zinc-blende AlAs [F-43m], vanadium (V, which isn't a vacancy) on Al's site by r²SCAN => minimum V–As interatomic distance in charge state +1 2.44 Å, off-centre displacement of the V atom at charge +1 0.06 Å, minimum V–As interatomic distance in charge state 0 2.47 Å, off-centre displacement of the V atom at charge 0 0.06 Å, minimum V–As interatomic distance in charge state -1 2.50 Å, off-centre displacement of the V atom at charge -1 0.08 Å